{"formula": "bare Ru(0001) as against amorphous HfO₂ with 6.7 × 10¹⁴ OH/cm²", "case": "initial uptake of tetrakis(dimethylamido)hafnium after the inhibitor C6H6 (100 Pa; a full layer wherever it stays), p_precursor = 10 Pa", "xc": "transition-state theory on rev-vdW-DF2//r2SCAN+rVV10 (no better than guessing on published processes)", "remark": "this method missed its lab check on sticking probabilities; first steps on ideal surfaces, not a film's selectivity; one patch of a glass that a learned potential made; this approach missed its lab check on selectivity; uptake on Ru(0001) is rough", "log10(R_Ru(0001)/R_HfO₂) for uptake at 150 °C": -22.1}